Relaxed structures from a DFT study of these cases:
- C on O's site with added H near the interface of amorphous Al2O3 on amorphous InGa3Zn2O8
- C on O's site near the interface of amorphous Al2O3 on amorphous InGa3Zn2O8

They can include metastable forms and reference structures, such as a clean host or a free molecule. Learned potentials proposed many of the starting structures, and made any amorphous part.

A periodic cell (Al52CGa30HIn10O157Zn20, charge +1), relaxed in HSE06:
271
Lattice="11 0 0 0 11 0 0 0 25.3497" pbc="T T T"
Ga 8.402 3.864 0.141
O 7.853 9.362 0.246
O 0.286 9.878 0.265
In 2.593 3.917 0.372
Zn 7.52 0.325 0.71
Zn 3.589 0.696 0.694
O 5.684 7.17 0.768
Ga 9.59 9.078 0.896
Ga 5.59 5.233 1.002
Ga 3.454 7.325 1.018
O 8.954 5.425 1.069
O 3.724 5.464 1.146
O 5.796 3.207 1.214
In 10.974 6.173 1.207
O 1.523 7.7 1.187
O 9.144 2.731 1.409
Zn 0.108 2.859 1.555
O 0.415 0.956 1.704
O 2.93 2.33 1.693
O 3.3 10.132 1.785
Zn 1.453 9.684 1.876
O 8.998 10.518 2.14
O 6.366 0.446 2.29
O 9.877 7.789 2.301
O 0.696 4.496 2.372
Zn 8.314 6.399 2.643
Ga 6.08 2.196 2.68
O 3.946 7.793 2.802
O 5.984 5.497 2.881
Ga 10.319 0.388 3.07
Zn 8.994 3.549 3.066
O 7.293 7.947 3.212
Ga 5.628 7.288 3.41
Ga 2.777 2.052 3.482
Ga 3.851 9.896 3.494
In 7.313 9.979 3.464
O 0.377 9.845 3.594
O 4.624 2.558 3.879
O 7.386 2.673 3.914
O 0.941 6.772 3.933
Ga 10.684 8.092 3.949
Zn 4.687 4.648 4.005
O 9.044 5.162 4.02
Ga 1.149 4.876 4.115
O 2.878 0.392 4.185
O 10.011 1.837 4.219
Zn 2.805 7.133 4.353
O 5.435 9.684 4.39
O 1.678 2.979 4.618
O 2.99 5.205 4.723
O 2.958 8.926 5.049
O 8.59 10.728 4.957
Ga 8.28 1.565 5.145
Zn 1.59 10.336 5.116
O 5.114 7.143 5.244
Ga 5.288 2.435 5.63
In 7.835 4.689 5.595
O 5.764 4.214 5.672
O 10.039 8.086 5.654
Zn 10.83 2.853 5.782
O 0.449 4.768 5.907
O 6.585 1.225 6.04
Ga 4.606 8.816 5.985
H 7.716 7.301 6.319
O 8.779 2.902 6.426
In 2.474 4.057 6.553
Zn 10.629 6.408 6.63
Zn 5.506 5.945 6.724
In 9.176 9.702 6.715
O 0.617 10.323 6.739
O 3.888 2.448 6.814
C 7.63 6.403 6.928
O 4.546 10.423 6.994
O 7.17 9.308 7.281
Ga 6.302 10.891 7.329
O 0.966 2.563 7.463
O 8.858 6.19 7.639
O 1.27 7.036 7.555
Zn 1.488 0.704 7.738
O 3.902 5.169 7.769
O 4.308 8.027 7.808
Ga 0.864 8.768 7.824
O 8.89 0.406 8.057
In 7.99 2.331 8.445
Ga 4.365 1.878 8.491
O 10.12 8.96 8.512
O 6.097 1.231 8.658
Zn 2.927 6.78 8.693
Ga 3.895 9.767 8.697
In 6.293 7.862 8.751
O 3.108 0.655 8.878
O 6.965 4.154 8.889
O 2.097 9.383 8.979
Ga 0.303 2.813 9.21
Ga 5.226 4.694 9.153
Zn 8.669 5.232 9.349
O 9.572 3.35 9.472
O 5.52 9.712 9.643
O 0.233 0.935 9.684
Ga 9.568 0.009 9.774
O 4.378 3.173 9.782
O 1.581 3.979 9.859
Ga 9.511 7.957 9.936
O 4.96 6.297 9.982
O 7.809 7.271 10.023
O 10.19 6.304 10.245
Zn 1.877 0.017 10.348
O 8.193 1.106 10.53
Zn 6.294 0.278 10.57
O 2.313 6.886 10.729
Ga 2.953 3.307 10.944
O 9.722 9.537 10.997
In 0.752 5.452 11.214
O 2.978 9.824 11.349
O 2.369 1.686 11.54
In 9.141 2.629 11.708
Ga 4.28 6.437 11.741
Zn 7.689 6.355 11.828
O 10.935 3.61 12.041
Ga 2.187 8.337 11.963
O 5.305 1.043 12.068
O 8.138 4.494 12.111
O 3.521 4.666 12.055
O 5.944 6.997 12.413
Zn 3.683 0.146 12.562
O 10.264 1.068 12.816
Ga 1.051 1.447 12.859
Ga 9.794 9.124 12.855
O 8.415 7.893 12.966
O 0.569 8.314 12.956
O 3.433 7.509 13.066
O 0.7 5.652 13.302
Ga 6.175 1.869 13.427
O 8.02 2.126 13.602
Ga 6.655 8.295 13.556
O 1.972 10.996 13.551
O 5.99 3.681 13.68
Al 0.141 4.07 13.826
Al 7.811 4.115 13.823
Zn 4.137 4.187 13.789
O 6.513 10.086 13.808
O 1.348 2.782 14.017
Al 0.715 7.076 14.277
O 9.708 10.04 14.443
Ga 9.423 0.959 14.59
O 9.52 4.045 14.57
O 7.488 5.632 14.784
Al 3.733 7.525 14.896
O 4.201 5.732 15.047
O 5.508 1.389 15.134
O 5.781 7.638 15.131
O 3.416 9.326 15.144
Al 2.048 10.473 15.208
O 2.077 6.834 15.314
O 10.325 7.299 15.295
Al 6.46 10.871 15.354
O 3.301 3.454 15.508
Al 5.881 5.817 15.647
Al 8.772 6.512 15.729
Al 1.492 2.531 15.808
O 0.826 4.304 15.844
O 8.063 0.403 15.913
O 10.551 1.927 15.856
Al 2.526 5.148 15.862
Al 9.977 9.005 15.936
O 2.319 0.983 16.054
O 8.305 8.237 16.111
O 0.697 9.658 16.056
Al 4.804 2.73 16.181
Al 9.858 3.59 16.367
O 5.852 4.149 16.489
O 5.775 9.816 16.562
Al 6.644 8.234 16.76
Al 4.113 9.365 16.794
O 9.046 5.202 16.92
O 8.161 2.893 16.953
O 4.08 7.645 17.02
O 6.753 6.389 17.184
Al 7.381 4.439 17.361
Al 8.048 1.236 17.483
O 2.634 5.306 17.605
O 2.93 10.219 17.645
O 4.382 1.966 17.671
O 1.619 2.591 17.767
Al 1.183 9.633 17.794
Al 2.754 1.049 17.919
O 10.278 9.133 18.134
O 10.409 3.493 18.189
Al 2.919 6.973 18.155
O 6.626 0.637 18.34
O 1.476 7.971 18.257
Al 1.278 4.347 18.361
O 9.455 0.842 18.48
Al 0.013 1.829 18.542
O 6.937 8.542 18.488
O 0.98 0.236 18.589
O 0.216 5.743 18.615
Al 7.343 6.84 18.945
Al 9.558 5.07 18.958
Al 10.835 7.451 18.979
O 7.602 4.788 19.085
O 9.087 6.87 19.095
Al 5.221 1.565 19.21
Al 9.555 10.279 19.349
Al 6.471 10.072 19.4
O 4.804 9.365 19.626
O 3.482 0.949 19.67
O 3.559 6.8 19.77
O 6.047 2.914 20.138
O 2.009 4.25 20.063
O 6.055 6.443 20.101
O 8.062 10.111 20.229
O 0.577 1.917 20.252
Al 1.088 0.167 20.48
Al 6.237 4.702 20.527
O 5.793 0.462 20.62
Al 5 7.845 20.619
O 2.202 9.756 20.601
O 9.882 4.694 20.679
O 0.273 7.503 20.697
Al 3.883 10.484 20.673
Al 3.048 5.506 20.826
O 10.541 10.343 20.775
Al 1.439 3.036 21.234
O 4.469 4.607 21.406
Al 6.661 1.806 21.472
Al 0.15 5.82 21.538
Al 1.826 8.154 21.529
O 6.341 8.616 21.578
O 8.336 2.331 21.946
O 1.905 6.266 21.921
O 3.693 8.198 21.88
Al 7.709 9.577 21.885
O 7.275 4.872 22.034
Al 8.951 4.192 22.118
O 1.103 0.409 22.281
O 2.796 2.429 22.25
O 0.574 4.016 22.371
O 4.024 10.925 22.489
Al 4.24 3.368 22.645
Al 10.725 10.169 22.582
O 9.197 9.048 22.709
O 5.716 2.424 22.845
O 9.89 6.013 22.78
O 7.205 0.096 22.851
Al 2.586 0.804 23.04
O 0.922 8.829 23.04
Al 8.542 1.364 23.445
Al 6.662 5.762 23.449
O 5.104 6.413 23.471
Al 9.344 7.462 23.53
Al 4.301 7.925 23.482
Al 5.48 10.814 23.535
O 10.034 0.463 23.866
O 9.368 3.703 23.875
Al 0.128 3.948 24.027
O 7.674 7.11 24.025
O 5.473 9.147 24.151
O 4.136 3.472 24.406
O 2.19 0.497 24.693
O 2.987 8.021 24.661
O 7.582 1.917 24.843
Al 5.784 2.598 24.767
O 6.713 4.562 24.819
Al 1.15 8.384 24.776
O 5.202 0.857 24.942
O 0.646 2.559 24.988
O 0.987 5.115 25.021
O 10.355 7.692 24.978
Al 6.662 8.177 25.051
Al 0.469 0.722 25.175

A periodic cell (Al52CGa30HIn10O157Zn20, net moment 1 μB), relaxed in HSE06:
271
Lattice="11 0 0 0 11 0 0 0 25.3497" pbc="T T T"
Ga 8.402 3.877 0.164
O 7.883 9.365 0.21
O 0.33 9.883 0.236
In 2.586 3.91 0.414
Zn 7.528 0.317 0.652
Zn 3.637 0.664 0.695
O 5.634 7.199 0.671
Ga 9.628 9.073 0.865
Ga 5.596 5.25 0.988
O 8.986 5.443 1.046
Ga 3.517 7.348 1.016
O 3.74 5.471 1.124
O 5.859 3.196 1.222
In 0.002 6.175 1.154
O 1.563 7.694 1.156
O 9.108 2.77 1.47
Zn 0.051 2.873 1.578
O 0.453 0.984 1.663
O 3.058 2.308 1.688
O 3.391 10.051 1.724
Zn 1.535 9.666 1.828
O 9.059 10.509 2.095
O 6.355 0.391 2.202
O 9.921 7.769 2.245
O 0.821 4.498 2.275
Ga 6.086 2.127 2.668
Zn 8.323 6.33 2.675
O 6.051 5.545 2.817
O 4.002 7.771 2.831
Ga 10.398 0.356 3.024
O 7.344 7.936 3.145
Zn 8.879 3.472 3.19
In 7.373 9.97 3.379
Ga 2.916 2.029 3.48
Ga 5.688 7.308 3.478
O 0.481 9.841 3.525
Ga 3.923 9.816 3.464
O 4.725 2.586 3.942
O 1.026 6.786 3.938
Ga 10.764 8.112 3.853
O 7.361 2.454 3.971
Zn 4.841 4.657 4.001
Ga 1.297 4.868 4.01
O 2.974 0.342 4.098
O 8.936 5.113 4.099
O 10.036 1.764 4.162
O 5.533 9.644 4.33
O 1.76 2.939 4.544
Zn 2.885 7.149 4.476
O 3.107 5.198 4.658
O 8.56 10.619 4.972
O 3.113 8.943 5.094
Zn 1.704 10.311 5.088
Ga 8.357 1.442 5.203
O 5.228 7.149 5.316
O 10.04 8.1 5.507
O 6.045 4.36 5.617
Ga 5.552 2.547 5.667
Zn 10.944 2.786 5.664
O 0.529 4.723 5.738
In 8.136 4.722 5.955
Ga 4.858 8.907 6.03
O 6.742 1.301 6.303
O 9.025 2.744 6.418
Zn 10.815 6.436 6.352
In 2.464 4.049 6.493
In 8.865 9.364 6.639
O 0.62 10.418 6.626
O 4.087 2.662 6.807
Zn 5.372 5.911 6.78
O 4.622 10.573 6.966
O 6.84 9.068 7.129
O 9.14 6.015 7.193
O 1.03 2.597 7.429
O 1.237 7.211 7.404
Zn 1.506 0.732 7.648
Ga 6.378 10.87 7.628
Ga 0.752 8.902 7.712
O 3.474 5.342 7.767
O 4.258 8.134 7.832
O 7.366 4.234 8.027
O 8.446 0.108 8.114
In 8.024 2.233 8.327
C 6.425 5.211 8.446
O 10.008 8.968 8.447
Ga 4.35 1.987 8.485
Ga 3.82 9.911 8.561
Zn 2.673 6.999 8.742
O 3.076 0.749 8.839
O 6.068 1.422 8.811
Zn 9.196 5.154 8.855
O 2.034 9.462 8.884
In 6.037 7.945 8.961
Ga 0.307 2.76 9.156
Ga 4.672 4.9 9.153
H 6.883 5.788 9.252
O 9.57 3.294 9.413
O 5.509 9.956 9.511
O 0.131 0.88 9.556
O 4.18 3.257 9.812
Ga 9.473 10.943 9.754
O 1.438 4.002 9.924
Ga 9.423 8.016 9.926
O 4.521 6.537 10.071
O 7.659 7.62 10.111
O 9.894 6.283 10.298
Zn 1.794 10.998 10.28
Zn 6.264 0.445 10.616
O 8.197 1.113 10.554
O 1.815 7.023 10.653
Ga 2.795 3.33 11.011
O 9.789 9.531 11.019
In 0.546 5.473 11.242
O 2.895 9.816 11.322
O 2.254 1.664 11.524
In 9.098 2.627 11.718
Zn 7.813 6.347 11.729
Ga 4.349 6.42 11.901
Ga 2.086 8.326 11.936
O 5.238 1.069 12.133
O 10.857 3.624 12.1
O 8.086 4.471 12.141
O 3.46 4.692 12.102
O 6.027 6.918 12.444
Zn 3.613 0.135 12.519
O 10.218 1.056 12.858
Ga 1 1.417 12.891
Ga 9.802 9.135 12.885
O 3.397 7.526 13.042
O 8.465 7.853 12.998
O 0.557 8.354 13.063
O 0.61 5.671 13.342
Ga 6.14 1.872 13.479
O 7.982 2.122 13.644
Ga 6.714 8.247 13.584
O 1.948 10.989 13.572
O 5.95 3.681 13.744
Zn 4.086 4.14 13.806
Al 7.78 4.113 13.85
O 6.534 10.042 13.825
Al 0.107 4.072 13.871
O 1.325 2.777 14.024
Al 0.68 7.084 14.328
O 9.676 10.033 14.489
Ga 9.391 0.949 14.619
O 9.486 4.036 14.617
O 7.471 5.62 14.828
Al 3.717 7.528 14.891
O 4.18 5.727 15.037
O 5.762 7.621 15.135
O 5.492 1.363 15.177
O 3.407 9.318 15.161
Al 2.037 10.463 15.221
O 2.07 6.832 15.324
O 10.318 7.287 15.386
Al 6.453 10.842 15.363
O 3.285 3.441 15.53
Al 5.854 5.805 15.659
Al 1.475 2.528 15.816
O 0.822 4.305 15.848
Al 8.755 6.503 15.765
O 8.04 0.396 15.943
O 10.533 1.925 15.884
Al 2.515 5.146 15.866
Al 9.956 9.002 15.979
O 2.302 0.979 16.065
O 8.273 8.227 16.128
O 0.688 9.653 16.069
Al 4.79 2.716 16.204
Al 9.813 3.57 16.394
O 5.816 4.146 16.523
O 5.763 9.799 16.575
Al 6.617 8.218 16.784
Al 4.104 9.358 16.814
O 8.124 2.886 16.986
O 9.02 5.191 16.958
O 4.076 7.638 17.034
O 6.724 6.378 17.208
Al 7.348 4.437 17.386
Al 8.013 1.224 17.511
O 2.626 5.301 17.608
O 2.916 10.218 17.649
O 4.365 1.958 17.695
O 1.607 2.591 17.773
Al 1.178 9.63 17.798
Al 2.74 1.046 17.926
O 10.262 9.132 18.128
O 10.396 3.492 18.197
Al 2.905 6.967 18.157
O 1.465 7.968 18.261
O 6.603 0.615 18.367
Al 1.264 4.346 18.358
O 9.447 0.851 18.478
Al 0.002 1.83 18.538
O 6.922 8.527 18.513
O 0.963 0.234 18.587
O 0.204 5.744 18.602
Al 9.546 5.071 18.952
Al 7.331 6.83 18.966
Al 10.824 7.446 18.978
O 7.585 4.789 19.106
O 9.076 6.87 19.1
Al 5.21 1.544 19.229
Al 9.568 10.295 19.346
Al 6.459 10.036 19.461
O 4.764 9.364 19.591
O 3.454 0.939 19.688
O 3.552 6.794 19.768
O 6.05 2.896 20.142
O 1.999 4.255 20.06
O 6.043 6.435 20.122
O 0.574 1.92 20.247
O 8.083 10.152 20.221
Al 1.097 0.175 20.474
Al 6.231 4.688 20.538
O 5.775 0.449 20.64
Al 4.987 7.846 20.593
O 2.184 9.744 20.584
O 9.882 4.7 20.668
O 0.268 7.495 20.693
Al 3.864 10.463 20.675
Al 3.05 5.498 20.826
O 10.551 10.35 20.774
Al 1.439 3.035 21.23
O 4.465 4.588 21.395
Al 6.674 1.792 21.48
Al 0.153 5.813 21.532
Al 1.825 8.153 21.518
O 6.359 8.692 21.459
O 8.352 2.348 21.927
O 1.91 6.269 21.916
O 3.7 8.227 21.859
Al 7.734 9.611 21.872
O 7.282 4.867 22.033
Al 8.962 4.2 22.115
O 1.121 0.419 22.273
O 2.798 2.446 22.253
O 0.56 4.013 22.357
O 4.018 10.929 22.481
Al 10.741 10.181 22.58
Al 4.246 3.373 22.661
O 9.207 9.057 22.697
O 7.227 0.131 22.826
O 5.724 2.428 22.844
O 9.884 6.004 22.77
Al 2.598 0.822 23.038
O 0.937 8.837 23.019
Al 8.584 1.419 23.441
Al 6.669 5.768 23.437
O 5.118 6.426 23.363
Al 9.354 7.467 23.511
Al 4.315 7.933 23.459
Al 5.493 10.838 23.497
O 10.056 0.481 23.854
O 9.374 3.684 23.879
Al 0.139 3.952 24.022
O 7.679 7.123 23.996
O 5.516 9.159 24.074
O 4.146 3.474 24.419
O 3.016 8.036 24.637
O 2.221 0.524 24.69
O 7.605 1.936 24.834
Al 5.793 2.602 24.777
O 6.717 4.586 24.817
Al 1.187 8.385 24.754
O 5.231 0.854 24.916
O 10.384 7.702 24.938
O 0.655 2.579 24.997
O 1.016 5.135 24.966
Al 6.676 8.201 25.021
Al 0.503 0.737 25.172

A periodic cell (Al52Ga30In10O158Zn20), relaxed in r2SCAN:
270
Lattice="11 0 0 0 11 0 0 0 25.3497" pbc="T T T"
O 7.932 9.46 0.05
Al 6.676 8.134 0.08
In 2.411 3.758 0.214
Ga 8.383 3.893 0.186
O 0.376 10.031 0.271
O 5.391 6.823 0.557
Zn 7.561 0.326 0.74
Zn 3.624 0.867 0.839
Ga 9.62 9.252 0.818
O 9.008 5.549 0.874
Ga 3.38 7.181 0.968
Ga 5.388 4.963 1.121
In 10.985 6.327 1.192
O 5.649 3.063 1.276
O 1.558 7.871 1.289
O 3.436 5.302 1.441
O 9.038 2.95 1.583
O 0.319 1.097 1.794
O 2.875 2.478 1.806
Zn 10.957 3.002 2.047
Zn 1.35 9.868 1.977
O 7.038 8.105 2.126
O 9.021 10.607 2.079
O 6.301 0.285 2.187
O 9.819 7.896 2.192
Zn 8.266 6.498 2.378
O 3.02 10.796 2.422
O 4.097 8.05 2.475
O 0.511 4.849 2.688
Ga 5.963 2.002 2.752
O 6.018 5.426 2.86
Ga 5.653 7.239 3.008
Zn 2.501 4.567 3.119
Ga 10.134 0.591 3.24
Zn 8.654 3.712 3.306
In 7.399 9.91 3.414
Ga 2.787 1.702 3.517
Ga 3.934 9.595 3.467
O 0.248 9.992 3.655
O 7.311 2.526 3.837
Ga 10.277 8.396 3.901
O 4.605 1.977 3.98
O 10.18 2.304 4.009
O 8.927 5.506 4.051
O 1.959 3.111 4.362
Ga 10.793 5.445 4.357
O 0.487 7.155 4.449
O 5.505 9.832 4.384
O 8.764 0.071 4.734
O 3.194 5.476 4.719
Zn 5.058 5.194 4.777
O 8.636 8.355 4.784
O 5.778 7.197 4.916
O 2.763 0.548 5.03
O 3.169 8.75 4.985
Zn 1.644 9.979 5.041
Ga 7.941 1.691 5.316
Zn 2.277 7.067 5.342
Ga 4.633 1.064 5.626
O 6.534 4.434 5.693
Zn 10.688 2.809 5.826
In 7.609 6.401 5.834
O 0.367 4.723 5.951
Ga 5.096 8.78 5.971
O 6.461 0.947 6.076
In 2.487 3.95 6.254
In 8.879 9.678 6.451
O 8.899 2.602 6.571
O 0.752 10.36 6.673
O 3.754 2.267 6.813
O 6.189 3.689 6.912
O 4.569 10.578 6.88
Zn 2.004 0.903 6.997
O 6.82 9.07 6.977
O 1.431 7.144 7.202
O 0.965 2.534 7.331
O 9.057 6.181 7.268
O 3.631 5.146 7.535
Zn 10.913 5.901 7.516
O 4.253 8.205 7.575
Ga 6.419 10.853 7.642
O 6.314 6.285 7.714
Ga 0.871 8.851 7.696
O 8.363 0.074 7.981
O 10.032 8.899 8.149
In 7.777 2.718 8.318
Ga 5.306 4.756 8.325
Zn 3.086 6.811 8.362
Ga 3.765 9.855 8.482
Ga 4.276 1.976 8.571
O 6.06 1.415 8.757
Zn 7.97 5.638 8.752
O 3.029 0.622 8.854
In 5.996 7.909 8.944
Ga 0.239 2.551 9.043
O 2.096 9.127 9.013
O 0.027 0.718 9.437
O 6.846 4.256 9.41
O 5.499 9.919 9.391
Ga 9.493 10.621 9.427
O 4.178 3.465 9.579
O 10.611 6.228 9.582
Ga 9.664 7.779 9.63
O 9.522 3.039 9.65
O 4.362 6.856 9.933
O 7.881 7.346 9.883
O 1.209 3.837 10.023
Zn 1.554 10.762 10.04
Zn 6.345 0.341 10.489
O 8.232 0.295 10.657
O 10.079 9.238 10.673
Ga 2.869 3.659 10.869
In 10.469 4.787 11.07
O 2.864 10.152 11.307
In 9.296 1.72 11.595
Ga 4.327 6.708 11.747
O 2.538 2.014 11.771
Zn 7.772 6.837 11.801
Zn 3.877 0.622 11.884
O 5.576 1.319 11.947
O 3.642 4.934 12.024
O 10.758 0.264 12.206
O 8.6 5.151 12.16
O 10.612 3.073 12.253
O 5.968 7.429 12.313
Ga 9.973 9.499 12.576
Ga 2.192 9.196 12.678
Ga 1.211 1.217 12.82
O 8.422 8.43 12.851
O 3.286 7.736 12.956
O 0.552 8.35 13.001
O 0.402 5.349 13.073
O 8.284 1.563 13.512
Ga 6.427 1.806 13.482
O 6.407 3.682 13.523
Zn 4.52 4.338 13.635
Ga 6.704 8.661 13.573
Al 7.989 4.508 13.691
O 1.996 10.733 13.747
Al 10.976 3.804 13.859
Al 0.614 6.822 13.946
O 6.32 10.413 13.94
O 1.021 2.387 14.174
O 9.798 10.158 14.427
O 4.614 6.015 14.631
O 9.367 3.847 14.654
Al 3.556 7.407 14.734
O 7.623 5.841 14.802
Ga 9.232 0.83 14.938
O 2.027 6.498 15.008
O 10.357 7.176 15.13
O 5.555 1.642 15.21
O 6.202 7.925 15.236
O 3.375 9.118 15.237
O 3.418 3.676 15.308
Al 2.122 10.38 15.485
Al 6.242 0.038 15.557
Al 10.15 8.922 15.624
Al 6.021 6.121 15.653
O 0.657 4.12 15.804
Al 2.274 4.942 15.834
Al 1.165 2.306 15.938
Al 8.841 6.577 15.889
O 2.312 0.999 16.125
O 10.371 1.804 16.147
O 7.905 0.339 16.162
Al 4.776 2.951 16.216
O 0.672 9.6 16.222
O 8.632 8.339 16.335
Al 9.72 3.551 16.48
O 5.839 4.387 16.494
O 5.683 9.873 16.732
Al 6.92 8.478 16.82
Al 4.114 9.14 16.889
O 9.057 5.187 16.99
O 4.071 7.41 17.011
O 8.048 2.895 17.098
O 6.932 6.547 17.231
Al 7.345 4.511 17.425
O 2.477 5.207 17.56
O 2.881 10.145 17.561
Al 7.984 1.252 17.693
O 4.337 2.107 17.702
O 1.525 2.567 17.818
Al 2.729 1.041 17.967
Al 1.123 9.565 17.997
Al 2.9 6.827 18.183
O 10.335 3.472 18.323
O 1.494 7.865 18.305
O 6.543 0.659 18.479
Al 1.215 4.288 18.508
O 7.052 8.672 18.578
O 10.413 9.13 18.604
O 1.005 0.253 18.672
O 9.395 0.823 18.668
Al 10.951 1.796 18.67
O 0.192 5.7 18.806
Al 7.363 6.936 19.012
Al 9.517 5.053 19.124
O 7.58 4.783 19.159
O 9.086 6.853 19.228
Al 10.842 7.435 19.162
Al 5.156 1.607 19.261
Al 6.429 10.103 19.538
Al 9.511 10.274 19.585
O 3.47 0.906 19.67
O 4.787 9.312 19.679
O 3.567 6.728 19.794
O 2.025 4.2 20.141
O 6.076 6.485 20.138
O 6.046 2.888 20.208
O 0.567 1.938 20.356
O 7.995 10.163 20.426
Al 1.079 0.186 20.599
Al 6.223 4.718 20.579
O 2.167 9.748 20.633
O 5.67 0.433 20.716
Al 4.982 7.815 20.722
Al 3.879 10.45 20.761
O 9.817 4.702 20.867
Al 3.046 5.482 20.888
O 0.254 7.476 20.876
O 10.5 10.47 20.982
Al 1.456 3.019 21.365
O 4.479 4.571 21.372
Al 6.58 1.735 21.555
Al 1.825 8.163 21.644
Al 0.174 5.801 21.714
O 6.282 8.627 21.724
O 3.681 8.237 21.945
O 8.281 2.224 21.956
O 1.955 6.264 22.002
Al 8.802 3.988 22.128
O 7.246 4.86 22.105
Al 7.679 9.55 22.063
O 2.862 2.442 22.32
O 1.168 0.458 22.394
O 0.644 4.053 22.479
O 4.008 10.864 22.611
Al 4.273 3.435 22.701
Al 10.733 10.225 22.736
O 9.203 9.009 22.798
O 5.716 2.461 22.916
O 7.137 0.08 22.964
O 10.098 6 23.119
O 0.974 8.919 23.107
Al 2.643 0.848 23.166
O 5.082 6.336 23.24
Al 8.509 1.352 23.527
Al 4.347 7.855 23.538
Al 6.633 5.74 23.572
Al 9.313 7.45 23.69
Al 5.45 10.697 23.692
O 10.03 0.523 23.948
O 9.277 3.651 23.855
Al 10.967 4.25 24.068
O 7.636 7.075 24.212
O 5.45 9.053 24.386
O 4.146 3.594 24.46
O 2.947 7.915 24.639
O 2.199 0.777 24.841
Al 5.793 2.587 24.817
Al 1.186 8.482 24.831
O 7.567 1.908 24.917
O 6.661 4.457 24.877
O 5.111 0.873 24.966
O 10.418 7.839 25.015
O 0.501 2.794 25.095
O 1.02 5.285 25.065
Al 0.437 0.945 25.307
